{"formula": "CsCl-type SiRu", "case": "neutral C interstitial (C_i), 32-atom cell, Ru-rich", "xc": "SevenNet-l3i5 (machine-learned potential)", "E_form [eV]": 2.75}
{"formula": "half-Heusler YPtBi", "case": "neutral Pt vacancy (V_Pt), 24-atom cell, from the pure elements", "xc": "PET-OMat-S (machine-learned potential)", "E_form [eV]": 1.70}
{"formula": "tetragonal Ga3AsSb2", "sg": "I-4m2", "case": "neutral Ga vacancy (V_Ga) (next to 4 Sb), 30-atom cell, from the pure elements", "xc": "PET-OMat-S (machine-learned potential)", "E_form [eV]": 1.81}
{"formula": "alpha-PbO2-type SnO2", "case": "neutral O vacancy (V_O), 48-atom cell, O-rich", "xc": "BLYP", "remark": "doubtful: it includes the strain energy of another functional's geometry", "E_form [eV]": 3.10}